DFT results

HSE06-D3(BJ)//r2SCAN+rVV10 with a ωB97M-V cluster correction gives the etch step (*O)3Si(OSi(CH3)3) + H2O(g) → (*O)3Si(OH) + Si(CH3)3(OH)(g) (H2O replacing OSi(CH3)3) on amorphous SiO2 with 2.1 OSiMe3 and 2.1 OH per nm² (at the Si that starts bonded to O at 1.59, O at 1.61, O at 1.65 and O at 1.65 Å, whose 1.59 Å bond breaks, 1.45 nm² cell) (remark: r2SCAN+rVV10 missed its lab check on barriers; one patch of a glass that a learned potential made; one site of one small amorphous model) an activation energy E$_a$ with respect to the adsorbed reactant state of 1.28 eV, a ΔE$_{TS}$ vs. isolated reactants of 0.98 eV, a backward activation energy E$_a$,b (adsorbed products as reference) of 1.18 eV and an overall activation energy (maximum energy rise from any state to any later state, desorption included) of 1.28 eV.
HSE06-D3(BJ)//r2SCAN+rVV10 gives the reaction In(CH3)3(g) → In(CH3)2* + CH3* (dissociative adsorption) at two neighbouring rebonded atoms at a step's foot (bare Si and bare Si) on Si(001)-(2×1):H surface with SB steps of the rebonded type, bare only at the reaction site (4.73 nm² supercell) (remark: r2SCAN+rVV10 missed its lab check on barriers; a barrierless path may exist; a lower path may exist) an energy barrier measured from the adsorbed state of 0.37 eV, an energy of the transition state above the separated reactants of -0.51 eV, a reverse barrier of 2.94 eV and a max(E$_j$ − E$_i$) over all states i and later states j of the reaction path of 0.37 eV.